Simulation summary

Se (selenium) in R-3, #148 by r²SCAN+D3 -> calculated energy band gap 1.46 eV [expt.: band gap 1.9 eV (rhombohedral (Se6 rings))]